Computed values

transition-state theory on r2SCAN+rVV10 run on amorphous Si3N4 surface with 4.3 NH2 nm⁻² and 4.3 NH nm⁻², reaction N-H* + AlHMe2 → N-AlHMe* + CH4 (AlHMe2 = hydridodimethylaluminium), supercell area 1.16 nm², p_gas = 10 Pa (remark: this method missed its lab check on sticking probabilities; a higher saddle may lie on the way; its edge-sharing tetrahedra may be unusually reactive; one patch of a glass that a learned potential made; the slab has a lower form; with estimated vibrations) finished: log10 of the pre-exponential factor for the reaction from the adsorbed state in s⁻¹ at 250 °C = 13.0, log10 of the rate constant from the adsorbed state in s⁻¹ at 250 °C = 2.7
ωB97M-V//ωB97X-D3(BJ) run on gaseous Ga(GeH3)Cl2, name: dichloro(germyl)gallium finished: ΔE_relax (cation, neutral geometry → cation geometry) = -0.80 eV, E(anion, optimized) − E(anion, neutral geometry) = -1.18 eV
r2SCAN+rVV10//rev-vdW-DF2 run on loss of one H atom from adsorbed CH2CHC to the Mo(110) surface, leaving CHCHC* and H* (remark: not checked against measurements) finished: reaction energy E_rxn, non-interacting separate adsorbates = -0.59 eV
r²SCAN run on a-InGaZnO4 cooled at a rate of 3 × 10¹² K/s, Ga atom (bonded to 4 O; 2.72 Å from the defect) at an O vacancy (charge +2; the missing O was bonded to 3 Ga; nearest metals Ga at 1.7 Å, Ga at 2.1 Å, Ga at 2.7 Å, Ga at 2.7 Å and In at 3.3 Å) (remark: such values missed their lab check; a learned potential made the glass; includes a lasting rearrangement of the glass) finished: C_Q (e²qQ/h) of ⁷¹Ga = -11.0 MHz, electric field gradient asymmetry parameter = 0.89
transition-state theory on HSE06-D3(BJ)//r2SCAN+rVV10 run on methylated amorphous SiO2 with 2.8 Si-CH3/nm² and 1.4 OH/nm² (model of SiOCH), C6H6 adsorbed, 1.45 nm² supercell (remark: not checked against measurements; one patch of a glass that a learned potential made; the slab may have a lower form) finished: Arrhenius activation energy of molecular desorption at 250 °C = 0.59 eV, log10 of the rate constant for non-dissociative desorption in s⁻¹ at 150 °C = 8.1, log10 of the rate constant for non-dissociative desorption in s⁻¹ at 250 °C = 9.4, log10 of the rate constant for non-dissociative desorption in s⁻¹ at 350 °C = 10.3, log10 of the rate constant for non-dissociative desorption in s⁻¹ at 450 °C = 10.9
PBE0-D3(BJ)//ωB97X-D3(BJ) run on gas-phase dissociative electron attachment e⁻ + GeMe3(NH2) → GeMe2(NH2) + CH3⁻ (remark: not checked against measurements) finished: 0 K thermochemical limit for the reaction = 3.29 eV
ωB97M-V//ωB97X-D3(BJ) run on gaseous ZnEt2(NHMe2), name: (dimethylamine)diethylzinc finished: C 2p component of the MO emptied upon vertical ionization = 79 %, H 1s component of the MO emptied upon vertical ionization = 10 %, C 2s component of the MO emptied upon vertical ionization = 6 %, vacated-MO fraction outside the free atoms' occupied AO shells (vertical ionization) = 4 %, r_rms (ionized orbital, vertical ionization) = 2.2 Å
rev-vdW-DF2 run on the reaction CH2C(C)CHO* → CH2C(C)CO* + H* on Ru(10-15) (remark: not checked against measurements) finished: reaction energy E_rxn, non-interacting separate adsorbates = -0.15 eV
HISS run on monoclinic hafnium oxide, Co-for-Hf substitution, spin-polarized, total moment 2 μB at charge state +1 and 3 μB at charge state 0, not the lowest-energy structure but a metastable one at charge state 0 (remark: the same atoms are lower as another defect; the spin is unsure; a lower electronic state was found; such values missed their lab check) finished: lattice relaxation energy in charge state +1, starting from the relaxed structure of charge state 0 = 1.13 eV, Huang–Rhys factor in charge state +1, starting from the geometry of charge state 0 = 23, ħΩ (charge +1, +1/0 configuration coordinate) = 43 meV, lattice relaxation energy in charge state 0, starting from the relaxed structure of charge state +1 = 1.31 eV, Huang–Rhys factor in charge state 0, starting from the geometry of charge state +1 = 29, ħΩ (charge 0, +1/0 configuration coordinate) = 40 meV
RPBE run on HCl on the clean Ta-terminated (0001) surface of θ-TaN, molecular adsorption, coverage 1.12 nm⁻² (remark: the surface is metastable, as it has a lower form; at best metastable, as a reacted form is lower in r2SCAN+rVV10) finished: shortest interfacial Cl-Ta bond, adsorbate Cl to substrate Ta = 2.87 Å
LDA on r2SCAN+rVV10 geometries run on a free-standing (001) film of 6 cation layers cut from polar orthorhombic (Pca21) HfO2, polar axis c, 1×2 cell, with 2 × (OH⁻ added on the positive face and H⁺ added on the negative face), doped with 2 Dy for Hf and 1 O vacancy per 52 Å² cell, dopants in the outermost cation layer at the polarization's negative face (remark: the same calculation in r2SCAN+rVV10 missed its lab check; the doped film is only metastable with the dopants in the middle) finished: segregation energy from the film's middle (negative if favorable) = -0.437 eV per Dy
B2GP-PLYP-D3(BJ)//ωB97X-D3(BJ) run on reaction CrO2(OH)(g) + e⁻ → CrO(OH)⁺(g) + O(g) + 2e⁻ (remark: not checked against measurements; the double hybrid and the other functionals disagree; spin-contaminated) finished: 0 K thermochemical limit for the reaction = 12.32 eV
HSE run on aluminum nitride (AlN), Zn-for-Al substitution, total spin moment of 1 μB in the 0 charge state and 0 μB in the -1 charge state (remark: such values missed their lab check) finished: lattice relaxation energy in charge state 0, starting from the relaxed structure of charge state -1 = 0.57 eV, Huang–Rhys factor in charge state 0, starting from the geometry of charge state -1 = 12, ħΩ (charge 0, 0/-1 configuration coordinate) = 36 meV, lattice relaxation energy in charge state -1, starting from the relaxed structure of charge state 0 = 0.74 eV, Huang–Rhys factor in charge state -1, starting from the geometry of charge state 0 = 14, ħΩ (charge -1, 0/-1 configuration coordinate) = 45 meV
r2SCAN-D4//ωB97X-D3(BJ) run on dipolar dissociation (DD) channel e⁻ + RhI(CO)2 → I⁻ + [Rh(CO)2]⁺ + e⁻ (gas phase) (remark: not checked against measurements; a ground state's spin is unsure) finished: 0 K thermochemical limit for the reaction = 7.75 eV
RPBE on r2SCAN geometries run on nickel monosilicide (NiSi) (Pnma, No. 62), Zn diffusing by the vacancy mechanism, substitutional on the Si site, paired with a Si vacancy, b < a < c setting (remark: the same calculation in r2SCAN missed its lab check) finished: Ea for diffusion at constant cv = 1.37 eV
r²SCAN run on L12 TiIr3 (Pm-3m, No. 221) (remark: not checked against measurements) finished: ρ₀λ product (constant mean free path approximation) = 8.04 ×10⁻¹⁶ Ω m²
r²SCAN run on Ni3Ga (Pm-3m, No. 221), CTB on (111) (remark: not checked against measurements) finished: planar fault energy = 30.8 mJ/m²
ωB97M-V//ωB97X-D3(BJ) run on dissociation of RuO3 into RuO2 and O in the gas phase (remark: not checked against measurements; unsure, as CCSD(T) disagrees) finished: dissociation energy at 0 K = 3.87 eV
r2SCAN+rVV10//rev-vdW-DF2 run on adsorption system BH2OC(CH3)(CHC(CH3)(O)) on iridium (111) (remark: the same calculation in rev-vdW-DF2 missed its lab check on binding energies; some starts fell apart, so it may be short-lived) finished: harmonic Gibbs free energy of adsorption at 10 Pa and 200 °C = -1.35 eV, harmonic Gibbs free energy of adsorption at 10 Pa and 300 °C = -1.05 eV, harmonic Gibbs free energy of adsorption at 10 Pa and 400 °C = -0.76 eV
HSE run on H interstitial in 3:2:1 (In:Ga:Zn) amorphous In-Ga-Zn oxide, mean of 7 sites, each with 2 In nearest neighbours (remark: a learned potential made the glass; probably too shallow; leaves out levels buried in the valence band) finished: Kohn-Sham eigenvalue of the occupied H state minus E_CBM (q = -1) = -1.94 eV
r2SCAN-D4//ωB97X-D3(BJ) run on gas-phase dissociative electron attachment e⁻ + B(CH2tBu)Cl2 → B(CH2tBu)Cl + Cl⁻ (remark: not checked against measurements) finished: 0 K thermochemical limit for the reaction = 1.42 eV
r²SCAN run on Si solute atom in the [001]-tilt Σ5 (310) symmetric grain boundary of bcc W, A = 0.79 nm² per solute (remark: not checked against measurements) finished: ΔE_seg,FS from substitutional bulk W, minimum-energy site on either fracture surface, negative if bound = -2.77 eV
GGA-PBEsol run on wurtzite AlN with Sc on 16.7% of the cation sites, (0001) film at +3% biaxial strain, one quasi-random Al40Sc8N48 cell, uniform polarization reversal through the layered hexagonal structure finished: Psp (half the switching charge along c) = 103.1 μC/cm2
ωB97X-D3(BJ) run on the reactant complex of the gas-phase protolysis TiF4 + H2O2 → Ti(OOH)F3 + HF, singlet finished: hydrogen–fluorine distance for the bond that the reaction forms = 1.94 Å, Mayer bond order of the new H–F bond made by the reaction = 0.04